Calculated properties

When an O atom (bonded to 1 Ga and 3 Zn; 3.39 Å from the defect) at an O vacancy holding one H (charge -1; as H on metal; the missing O was bonded to 4 Zn; nearest metals Zn at 1.6 Å, Zn at 1.8 Å, Zn at 1.8 Å, Zn at 2.3 Å and Zn at 3.1 Å) in amorphous In-Ga-Zn oxide (In:Ga:Zn = 1:3:6) is calculated with LAK on r²SCAN geometries (remark: such values missed their lab check; a learned potential made the glass; metals trap two of the electrons, and in HSE06 such forms are almost never as stable as charge +1), the ¹⁷O NMR quadrupolar coupling parameter C_Q is 2.41 MHz.

We ran LAK on r²SCAN geometries on an O atom (bonded to 3 Ga at 1.80 to 2.01 Å) (the lower in coupling of 2 such) in amorphous Ga-Zn oxide (Ga:Zn = 5:1) (defect-free, quenched sample 6) (remark: such values missed their lab check; a learned potential made the glass) and found that its ¹⁷O NMR quadrupolar coupling parameter C_Q is 4.04 MHz.